DFT results

Task: estimate the r2SCAN+rVV10 result for Tl₄PbCl₆ (R-3c, no. 167).
Answer: electrons per atom (filled shells, Cl 3p) 5.4 and band centre from the valence band top (filled shells, Cl 3p) -1.97 eV